Computed values

cyclo[C(CH3)(NCH3)N(CH3)Si] on the mixed Ni/Si-terminated (010) surface of NiSi (b < a < c setting) was studied in rev-vdW-DF2 (remark: a bond is so stretched that an adsorbate may be little more than its pieces; some starts fell apart, so it may be short-lived), where its intra-adsorbate Si–N bond length equals 1.73 Å.